Relaxed structures from a DFT study of Ir on Ga's site in GaAl3P4 (P-43m)

They can include metastable forms and reference structures, such as a clean host or a free molecule. Learned potentials proposed many of the starting structures, and made any amorphous part.

A periodic cell (Al18Ga5IrP24, charge -1, net moment 3 μB), relaxed in DD-RSH-CAM:
48
Lattice="-5.4726 -5.4726 5.4726 -5.4726 5.4726 5.4726 -5.4726 0 -10.9453" pbc="T T T"
P -6.847 1.375 -6.855
Al -8.231 -2.751 -5.466
Ga -5.469 0.006 -5.489
Al -8.226 2.75 -5.499
P -9.6 -4.121 -4.129
P -6.844 -1.369 -4.115
P -9.572 1.378 -4.103
Al -10.937 -2.75 -2.762
Al -10.966 2.75 -2.755
Al -5.478 -2.729 -2.735
Al -13.697 -0.014 -2.719
Al -8.212 0 -2.746
Al -2.71 0.021 -2.72
P -6.851 -4.103 -1.374
P -9.58 -1.37 -1.375
P -4.087 -1.376 -1.38
P -12.319 1.374 -1.372
P -6.843 1.376 -1.382
P -9.57 4.097 -1.383
Al -8.206 -2.727 -0.002
Ga -10.954 0.001 0.001
Ga -5.46 0.001 -0.01
Al -8.208 2.742 -0.003
P -9.565 -4.102 1.367
P -12.326 -1.376 1.373
P -6.833 -1.367 1.37
P -9.572 1.376 1.376
P -4.097 1.373 1.367
P -6.845 4.098 1.376
Al -10.938 -2.729 2.728
Al -13.704 0.02 2.712
Al -8.203 0.001 2.74
Al -2.718 -0.015 2.713
Al -5.45 2.75 2.75
Al -5.478 -2.751 2.753
P -6.815 -4.121 4.123
P -9.571 -1.37 4.108
P -4.094 -1.368 4.092
P -6.843 1.378 4.099
Al -8.185 -2.752 5.46
Ga -10.946 0.006 5.48
Ga -5.47 -0.007 5.469
Al -8.189 2.75 5.493
Ir -5.472 5.472 5.471
P -6.849 -1.365 6.845
P -9.568 1.373 6.848
P -6.819 4.125 6.82
P -9.597 -1.347 9.594

A periodic cell (Al18Ga5IrP24, charge -2, net moment 2 μB), relaxed in DD-RSH-CAM:
48
Lattice="-5.4726 -5.4726 5.4726 -5.4726 5.4726 5.4726 -5.4726 0 -10.9453" pbc="T T T"
P -6.844 1.376 -6.852
P -9.587 -1.378 -6.828
Ga -5.468 0.007 -5.495
Al -8.223 2.778 -5.524
Al -8.254 -2.785 -5.449
P -9.654 -4.178 -4.191
P -6.854 -1.366 -4.123
P -9.574 1.407 -4.112
Al -10.92 -2.787 -2.797
Al -13.654 -0.009 -2.756
Al -8.224 0.013 -2.757
Al -10.989 2.783 -2.768
Al -5.485 -2.719 -2.736
Al -2.688 0.052 -2.688
P -6.857 -4.101 -1.378
P -9.586 -1.375 -1.387
P -4.09 -1.369 -1.384
P -14.991 -1.317 -1.417
P -12.308 1.381 -1.375
P -6.844 1.379 -1.385
P -9.561 4.104 -1.392
Al -8.206 -2.716 -0.001
Ga -10.955 0.001 -0.005
Ga -5.459 0.001 -0.003
Al -8.209 2.75 -0.003
P -9.56 -4.101 1.372
P -12.324 -1.368 1.378
P -6.827 -1.373 1.383
P -1.416 -1.31 1.406
P -9.571 1.378 1.38
P -4.108 1.38 1.37
P -6.855 4.105 1.385
Al -10.931 -2.72 2.729
Al -2.76 -0.012 2.749
Al -13.727 0.051 2.68
Al -5.494 -2.788 2.79
Al -8.192 0.012 2.752
Al -5.429 2.782 2.761
P -9.564 -1.367 4.117
P -6.842 1.408 4.107
P -6.763 -4.176 4.186
Al -8.163 -2.784 5.444
Ga -10.948 0.008 5.488
Ga -5.471 -0.003 5.469
Al -8.191 2.78 5.52
Ir -5.468 5.308 5.464
P -6.828 -1.377 6.821
P -9.571 1.377 6.846

A periodic cell (Al18Ga5IrP24, charge -4), relaxed in DD-RSH-CAM:
48
Lattice="-5.4726 -5.4726 5.4726 -5.4726 5.4726 5.4726 -5.4726 0 -10.9453" pbc="T T T"
P -6.849 1.365 -6.874
Al -8.26 2.772 -5.56
Ga -5.473 0.016 -5.508
Al -8.279 -2.787 -5.42
P -9.643 -4.153 -4.149
P -6.837 -1.36 -4.112
P -9.581 1.398 -4.106
P -12.246 4.155 -4.15
Al -10.905 -2.778 -2.792
Al -8.227 0.012 -2.759
Al -11.034 2.76 -2.771
Al -5.472 -2.713 -2.722
Al -13.729 -0.07 -2.688
Al -2.665 0.063 -2.687
P -6.847 -4.096 -1.362
P -9.584 -1.354 -1.363
P -4.06 -1.375 -1.377
P -12.349 1.354 -1.352
P -6.847 1.382 -1.383
P -9.576 4.089 -1.398
Al -8.207 -2.708 0.003
Ga -10.978 -0.002 0.009
Ga -5.439 0.002 -0.016
Al -8.21 2.759 -0.002
P -4.065 1.355 1.346
P -9.573 -4.096 1.364
P -12.355 -1.374 1.372
P -6.827 -1.35 1.361
P -9.573 1.38 1.379
P -6.841 4.088 1.39
Al -10.948 -2.712 2.717
Al -2.683 -0.074 2.677
Al -13.748 0.066 2.681
Al -5.506 -2.779 2.785
Al -8.189 0.013 2.755
Al -5.385 2.757 2.763
P -6.774 -4.148 4.138
P -9.581 -1.361 4.105
P -4.092 -1.38 4.093
P -6.836 1.399 4.103
P -4.157 4.146 4.134
Al -8.135 -2.783 5.413
Ga -10.945 0.014 5.502
Ga -5.47 -0.029 5.468
Ir -5.47 5.461 5.461
Al -8.153 2.775 5.557
P -6.844 -1.377 6.844
P -9.566 1.367 6.866

A periodic cell (Al18Ga5IrP24, charge -3, net moment 1 μB), relaxed in DD-RSH-CAM with forces of up to 0.10 eV/Å left:
48
Lattice="-5.4726 -5.4726 5.4726 -5.4726 5.4726 5.4726 -5.4726 0 -10.9453" pbc="T T T"
P -6.81 -1.28 -9.599
P -6.874 1.376 -6.865
Ga -5.489 0.012 -5.518
Al -8.255 2.805 -5.548
Ir -10.936 5.462 -5.478
Al -8.263 -2.819 -5.444
P -9.596 -4.195 -4.123
P -6.856 -1.372 -4.134
P -9.576 1.405 -4.12
Al -10.912 -2.81 -2.797
Al -8.225 0.011 -2.768
Al -11.001 2.792 -2.783
Al -5.483 -2.717 -2.738
Al -13.675 -0.055 -2.731
Al -2.704 0.045 -2.738
P -6.825 -4.099 -1.351
P -9.586 -1.372 -1.39
P -4.08 -1.37 -1.395
P -12.31 1.366 -1.385
P -6.838 1.379 -1.398
P -9.565 4.097 -1.391
Al -8.202 -2.711 -0.006
Ga -10.954 0.002 -0.007
Ga -5.449 0.002 -0.014
Al -8.203 2.748 -0.012
P -9.583 -4.1 1.336
P -12.326 -1.371 1.369
P -6.814 -1.371 1.373
P -9.565 1.38 1.378
P -4.093 1.369 1.363
P -6.839 4.092 1.368
Al -10.925 -2.715 2.715
Al -2.728 -0.056 2.707
Al -13.695 0.046 2.715
Al -8.18 0.009 2.747
Al -5.487 -2.815 2.773
Al -5.406 2.788 2.764
P -6.797 -4.203 4.102
P -9.546 -1.378 4.114
P -4.101 -1.402 4.1
P -6.834 1.404 4.101
Al -8.133 -2.821 5.421
Ga -10.917 0.007 5.494
Ga -5.463 -0.022 5.458
Al -8.155 2.805 5.524
P -6.824 -1.396 6.819
P -9.53 1.372 6.838
P -9.598 -1.276 9.574

A periodic cell (Al18Ga5IrP24), relaxed in DD-RSH-CAM with forces of up to 0.10 eV/Å left:
48
Lattice="-5.4726 -5.4726 5.4726 -5.4726 5.4726 5.4726 -5.4726 0 -10.9453" pbc="T T T"
P -6.842 1.373 -6.849
Al -8.213 -2.782 -5.507
Ga -5.467 -0.007 -5.473
Al -8.17 2.783 -5.495
P -9.646 -4.236 -4.257
P -6.875 -1.387 -4.124
P -9.567 1.429 -4.13
Al -10.945 -2.807 -2.811
Al -5.488 -2.739 -2.758
Al -13.58 0.038 -2.814
Al -8.22 0.019 -2.764
Al -10.942 2.832 -2.794
Al -2.739 -0.006 -2.683
P -6.866 -4.101 -1.401
P -9.562 -1.413 -1.432
P -4.146 -1.372 -1.367
P -14.918 -1.244 -1.419
P -12.267 1.413 -1.427
P -6.85 1.365 -1.365
P -9.551 4.122 -1.386
Ga -10.916 -0.001 -0.053
Al -8.21 -2.739 -0.001
Ga -5.495 -0.005 0.043
Al -8.204 2.747 -0.001
P -9.557 -4.103 1.393
P -12.267 -1.368 1.36
P -6.852 -1.413 1.426
P -1.474 -1.212 1.396
P -9.563 1.366 1.361
P -4.147 1.408 1.418
P -6.861 4.13 1.384
Al -13.679 -0.012 2.678
Al -5.479 -2.809 2.81
Al -10.929 -2.737 2.752
Al -8.195 0.02 2.759
Al -2.831 0.034 2.805
Al -5.475 2.822 2.78
P -9.546 -1.38 4.118
P -4.133 -1.39 4.133
P -6.852 1.431 4.127
P -6.783 -4.233 4.265
Al -8.209 -2.773 5.501
Ga -10.95 0.002 5.464
Ga -5.471 0.024 5.467
Al -8.238 2.791 5.498
Ir -5.457 5.275 5.454
P -6.809 -1.387 6.804
P -9.575 1.377 6.849

A periodic cell (Al18Ga5IrP24, charge -2), relaxed in DD-RSH-CAM:
48
Lattice="-5.4726 -5.4726 5.4726 -5.4726 5.4726 5.4726 -5.4726 0 -10.9453" pbc="T T T"
P -6.853 -1.192 -9.562
P -6.918 1.393 -6.845
Ga -5.534 0.007 -5.508
Al -8.249 2.856 -5.514
Al -8.257 -2.858 -5.446
P -9.557 -4.276 -4.074
P -6.888 -1.394 -4.122
P -9.59 1.44 -4.123
Al -10.918 -2.85 -2.778
Al -13.611 -0.043 -2.786
Al -8.235 0.026 -2.776
Al -2.777 0.017 -2.799
Al -10.988 2.843 -2.776
Al -5.489 -2.727 -2.736
P -9.575 -1.385 -1.413
P -4.115 -1.353 -1.396
P -12.292 1.38 -1.413
P -6.849 1.369 -1.386
P -9.568 4.108 -1.355
Al -8.208 -2.716 -0.002
Ga -10.939 0.003 -0.024
Ga -5.475 0.003 0.019
Al -8.209 2.734 -0.003
P -9.617 -4.094 1.316
P -6.847 4.108 1.348
P -12.3 -1.353 1.39
P -6.838 -1.385 1.408
P -9.567 1.369 1.383
P -4.123 1.382 1.406
Al -10.929 -2.728 2.73
Al -5.495 -2.852 2.771
Al -13.638 0.018 2.792
Al -8.179 0.026 2.77
Al -2.803 -0.044 2.778
Al -5.428 2.845 2.77
P -6.857 -4.278 4.068
P -9.527 -1.397 4.113
P -4.141 -1.446 4.138
P -6.825 1.441 4.117
P -12.272 1.379 4.152
Al -8.156 -2.857 5.439
Ir -5.472 -5.461 5.47
Ga -10.881 0.005 5.498
Ga -5.471 -0.006 5.468
Al -8.167 2.855 5.509
P -6.799 -1.443 6.801
P -9.498 1.391 6.836
P -9.561 -1.189 9.556

A periodic cell (Al18Ga5IrP24, charge -1, net moment 1 μB), relaxed in DD-RSH-CAM with forces of up to 0.10 eV/Å left:
48
Lattice="-5.4726 -5.4726 5.4726 -5.4726 5.4726 5.4726 -5.4726 0 -10.9453" pbc="T T T"
P -6.877 1.397 -6.831
Al -8.255 -2.826 -5.461
Ga -5.499 0.004 -5.485
Al -8.226 2.827 -5.505
P -9.635 -4.265 -4.166
P -6.884 -1.39 -4.127
P -9.582 1.433 -4.12
Al -10.928 -2.823 -2.792
Al -13.587 0.017 -2.823
Al -8.232 0.018 -2.767
Al -10.973 2.832 -2.775
Al -5.491 -2.728 -2.745
Al -2.735 0.013 -2.734
P -6.838 -4.101 -1.366
P -9.58 -1.395 -1.411
P -4.12 -1.362 -1.386
P -14.96 -1.217 -1.449
P -12.286 1.4 -1.406
P -6.849 1.369 -1.383
P -9.565 4.113 -1.368
Al -8.207 -2.725 -0.001
Ga -10.936 0.004 -0.026
Ga -5.478 0.002 0.019
Al -8.207 2.74 -0.003
P -9.578 -4.101 1.361
P -12.296 -1.36 1.38
P -6.832 -1.397 1.408
P -1.448 -1.205 1.434
P -9.567 1.37 1.378
P -4.131 1.397 1.4
P -6.851 4.115 1.361
Al -10.926 -2.728 2.738
Al -13.681 0.014 2.728
Al -5.487 -2.829 2.788
Al -8.183 0.018 2.759
Al -2.827 0.016 2.815
Al -5.445 2.829 2.765
P -9.533 -1.388 4.119
P -4.14 -1.414 4.14
P -6.834 1.433 4.114
P -6.787 -4.267 4.167
Al -8.164 -2.823 5.457
Ga -10.916 0.005 5.477
Ga -5.471 0.012 5.469
Al -8.185 2.83 5.5
Ir -5.466 5.293 5.464
P -6.802 -1.412 6.798
P -9.537 1.398 6.825
